PBEsol predicts that orthorhombic AgTeS2 (Pmn2_1, No. 31) has a lowest q = 0 optical phonon frequency ν_opt (minus sign if imaginary) of 34.52 cm⁻¹.
SevenNet-0 (machine-learned potential) gives hexagonal Ti-In compound Ti5In3 (P6_3/mcm, No. 193) a lowest q = 0 optical phonon frequency ν_opt (minus sign if imaginary) of 52.39 cm⁻¹.
PET-OMAD-S+D3(BJ) (machine-learned potential) gives trigonal In3PAsSb (P3m1, No. 156) a lowest q = 0 optical phonon frequency ν_opt (minus sign if imaginary) of 13.36 cm⁻¹.
r2SCAN gives orthorhombic Zn2CdTe3 (zinc cadmium telluride) (Cmc2_1, No. 36) a lowest q = 0 optical phonon frequency ν_opt (minus sign if imaginary) of 36.34 cm⁻¹.